{"formula": "ordered Cs0.8K0.2H", "case": "film with its surfaces parallel to the (11-20) planes, ≈9-Å-thick layer with the outermost Cs substituted by Rb, indices in the ordered crystal's lattice basis", "xc": "r2SCAN", "CBM depth below vacuum [eV]": 0.55}
{"formula": "ScTe4", "case": "film with its surfaces parallel to the (100) planes, around 13 Å in thickness", "xc": "SCAN+rVV10", "CBM depth below vacuum [eV]": 4.94}
{"formula": "Sr4PbS5", "sg": "I4/mmm", "case": "(100) surface, 6.3 Å film", "xc": "HISS", "CBM depth below vacuum [eV]": 3.49}
{"formula": "InSbSn2", "sg": "I-42d, No. 122", "case": "(110) slab, 4.6-Å-thick slab", "xc": "PBEsol", "CBM depth below vacuum [eV]": 4.19}
{"formula": "MnPt2Se6", "sg": "C2/m", "case": "sheet, 1 layer", "xc": "rVV10", "CBM depth below vacuum [eV]": 4.96}
{"formula": "ordered Cd0.75Hg0.25Te", "sg": "P3m1, No. 156", "case": "(11-20) slab, 11.5-Å-thick slab", "xc": "r2SCAN", "CBM depth below vacuum [eV]": 3.97}
{"formula": "InScSe3Zn", "sg": "Cmcm, No. 63", "case": "(110) slab, 7.5-Å-thick slab", "xc": "HISS", "CBM depth below vacuum [eV]": 3.06}
{"formula": "InIrO4", "sg": "P2/c, No. 13", "case": "(001) slab, 5.3-Å-thick slab", "xc": "HSE06", "remark": "doubtful", "CBM depth below vacuum [eV]": 5.63}
{"formula": "Rb2YScS4", "case": "(11-20) film, about 8 Å thick, with K for the outermost Rb", "xc": "PBEsol", "CBM depth below vacuum [eV]": 2.48}
{"formula": "Br4HgTi2", "sg": "C2/m, No. 12", "case": "(010) slab, 6.9-Å-thick slab", "xc": "PBEsol", "CBM depth below vacuum [eV]": 3.99}
{"formula": "chalcopyrite CuBSe2", "sg": "I-42d", "case": "(110) surface, 9.3 Å film", "xc": "WC", "CBM depth below vacuum [eV]": 3.85}
{"formula": "Pb2SnS3", "case": "(100) film, about 8 Å thick ({110} on the underlying cubic axes), with Cd for the outermost Pb", "xc": "rVV10", "CBM depth below vacuum [eV]": 4.33}